monoclinic ULa₂Rb₃Te₆ (C2/m) | r2SCAN+rVV10 | 4p-projected electron count per Rb site in the occupied bands 6.0 | Rb 4p-band center vs. VBM (occupied states) -12.09 eV | 5d-projected electron count per La site in the occupied bands 1.8 | 4f-projected electron count per La site in the occupied bands 0.2 | La 4f-band center vs. VBM (occupied states) -2.05 eV | 6d-projected electron count per U site in the occupied bands 1.9